Simulation summary

Compound & Space group & Case & Method & Remark & Result \\
\hline
clean a-InGaZnO4 slab & - & C atom (bonded to 2 H, C and Zn) of intact adsorbed ZnEt2, at a coverage of 0.86/nm² & r2SCAN+rVV10 & one small patch, and a learned potential made the glass; at best metastable, as a reacted form is lower & bond length C-H 1.09 Å; bond length C-C 1.53 Å; bond length C-Zn 1.95 Å; height above the adsorbate-free surface's top heavy atom 1.0 Å \\
AlN(0001), with NH2 on three in four of the top Al atoms and NH3 on the rest & - & (1,3-cyclohexadiene)(p-cymene)ruthenium adsorbed, 1.00 nm² cell, gas at 10 Pa & transition-state theory on rev-vdW-DF2//r2SCAN+rVV10 & not checked against measurements; crowded by its periodic images; the polar slab has an unscreened field & log10 of the equilibrium fractional coverage by the intact molecule, ignoring reactions (250 °C) -7.2 \\
interstitial molecular O2 in amorphous indium zinc oxide (In:Zn = 5:1) & - & at a site beside a void where it rests at charge 0 as a triplet O2 molecule, with O bonded to In at 2.37 Å, In at 2.44 Å, and O bonded to no metal & HSE06 (relaxed in HSE06) & a learned potential made the glass; not checked against measurements, and a related check on crystals missed; one site in one model; includes a lasting rearrangement of the glass & transition level below conduction band (0/-1) 0.35 eV; transition level below conduction band (-1/-2) -0.27 eV \\
La + La system (two neutral atoms in free space) & - & zero of energy at infinitely separated atoms, lowest electronic state obtained & scalar-relativistic MP2 & not checked against measurements & interaction energy (2.6 Å apart) -2.667 eV \\
alpha-quartz GeO2 & P3121 & vacancy of Ge, charge -1, spin 1/2, about C1 symmetry, nucleus: Ge with 4 O at 1.73 to 1.74 Å, 4.42 Å from the atom with the most spin & PBEsol on HSE06 geometries & this charge is never the stable one; another electronic state than HSE06's; the isotropic part lacks core polarization & isotropic ⁷³Ge hyperfine coupling a 0.63 MHz; axial ⁷³Ge hyperfine coupling b (A∥ = a + 2b) -0.13 MHz \\
isolated neutral H–Ni diatomic system & - & lowest-lying state found, rV(r)/(Z_1Z_2) in atomic units & scalar-relativistic r2SCAN & not checked against measurements & screening function (0.05 Å apart) 0.691; screening function (0.07 Å apart) 0.610; screening function (0.1 Å apart) 0.514; screening function (0.125 Å apart) 0.453; screening function (0.15 Å apart) 0.401; screening function (0.2 Å apart) 0.316 \\
alpha-quartz silica & P3221, no. 154 & K(i) defect, spin state with total moment 1 μB for defect charge 0 and 0 μB for defect charge -1, metastable form of the defect at charge -1 & HSE06 + one-dimensional multiphonon theory & one charge is never the lowest (negative U); near or past the s-wave limit, so it only shows fast capture; such values missed their lab check badly, and real capture can be far faster & direct multiphonon capture cross-section at 300 K (electron capture at charge 0) 5.6e-15 cm²; direct multiphonon capture cross-section at 150 K (electron capture at charge 0) 3e-15 cm²; direct multiphonon capture cross-section at 450 K (electron capture at charge 0) 8.8e-15 cm²; direct multiphonon capture coefficient at 300 K (electron capture at charge 0) 9.4e-08 cm³/s; activation energy of the capture cross-section near 300 K (electron capture at charge 0) 0.03 eV \\
the aqueous equilibrium [Ba(H2O)9]²⁺ + F⁻ ⇌ [BaF(H2O)7]⁺ + 2 H2O & - & - & LC-ωPBE-D3(BJ)/SMD//B3LYP-D4 with no outer waters & the same calculation in ωB97M-V/SMD missed its lab check; the method's mean absolute error on like measurements is 8.8 log units & log10 of the binding constant at 25 °C 11.4 \\
isolated neutral K–La diatomic system & - & lowest-energy state found, separate α and β spatial orbitals & scalar-relativistic r2SCAN & - & expectation value of S² (1.2 Å apart) 6.05; expectation value of S² (1.3 Å apart) 6.01; expectation value of S² (1.4 Å apart) 6.01; expectation value of S² (1.5 Å apart) 1.01; expectation value of S² (1.6 Å apart) 2.26; expectation value of S² (1.8 Å apart) 2.20 \\
substitutional Al on the Hf site in the Pt(111)/m-HfO2(010)/Pt(111) metal–insulator–metal stack & - & in m-HfO2, 3.1 Å from the outermost atomic plane of the electrode at interface 1, coordinated by 7 O, 9.4×10¹³ cm⁻² & LAK & one site in one model; the defect moves or rebonds away from this site; run without spin; not checked against measurements & formation energy at the electrode's Fermi level (against fcc Al and hcp Hf) 1.90 eV \\
ordered In0.75Al0.25As & P-43m, no. 215 & O(As) defect, atomically ordered alloy & r2SCAN+rVV10 & - & distance from the O atom to its nearest neighbour, Al (charge -1) 1.77 Å; displacement of the O atom from the lattice site (charge -1) 0.77 Å \\
gas-phase dissociation C2F5Cl⁻ (much stretched) → CF3CFCl⁻ + F & - & parent molecule: chloropentafluoroethane & ωB97M-V//ωB97X-D3(BJ) & not checked against measurements & dissociation energy at 0 K 3.49 eV \\
H-terminated GaN(0001) apart from the reaction site & - & reaction CH3* + H* → CH4(g) (recombinative desorption) at two neighbouring top atoms (Al-CH3 and Ga-H), H-covered to 0.75 monolayer, 1.05 nm² periodic surface cell & rev-vdW-DF2//r2SCAN+rVV10 & r2SCAN+rVV10 missed its lab check on barriers & activation barrier 2.03 eV \\
threefold-coordinated As with a dangling bond (bonded to three Ga) near the HfO2/GaAs(110) interface & - & 1.1 Å into the GaAs from interface 2, lower (110) face of GaAs against HfO2 & HSE06 & one site in one model & net spin moment (charge state -1) 0.00 μB; length of the As atom's shortest bond, to Ga (charge state -1) 2.421 Å; intrinsic atomic orbital (IAO) charge of the As atom (charge state -1) -0.27 e \\
gas-phase ion-pair formation e⁻ + HfCl3(NEtMe) → HfCl3⁻ + NEtMe⁺ (rearranged) + e⁻ & - & - & B2GP-PLYP-D3(BJ)//ωB97X-D3(BJ) & not checked against measurements & thermochemical threshold energy at 0 K 8.20 eV \\
indium gallium oxide (amorphous, 1 In per 2 Ga) & - & In atom (neighbours O at 2.11, 2.15, 2.15 and 2.24 Å; nearest metal Ga at 3.08 Å; 2.11 Å from the defect) with the most spin in its sphere at an O vacancy (charge +1; the missing O was bonded to 1 In and 3 Ga; nearest metals Ga at 2.1 Å, In at 2.1 Å, Ga at 2.2 Å, Ga at 2.4 Å and Ga at 3.2 Å) & HSE06 on r2SCAN geometries & a learned potential made the glass; it may ionize in a larger cell; this form is never the stable one in HSE06 & net s spin on the atom (in its PAW sphere) 0.153 electrons; net p spin on the atom (in its PAW sphere) 0.066 electrons; net d spin on the atom (in its PAW sphere) 0.010 electrons \\